First-principles data

With HSE06, we obtain for AlScN2 (P3m1, #156) (6 GPa) a computed smallest valence-to-conduction band gap at the same k-point of 4.537 eV.
With HSE06, we obtain for AlGa2InO6 (Cm, #8) a computed smallest valence-to-conduction band gap at the same k-point of 4.088 eV.